DFT results

(001)-oriented Si with an otherwise H-saturated 2×1 surface reconstruction, reaction AlCl3(g) → AlCl2* + Cl* (dissociative adsorption) at the two atoms of one dimer (bare Si and bare Si), A_cell = 2.36 nm² by HSE06-D3(BJ)//r²SCAN+rVV10 (remark: its k-points omit Γ, so the gap may be too wide; the saddle may be that of another motion) → calculated thin-slab E_g at the TS including surface states 2.40 eV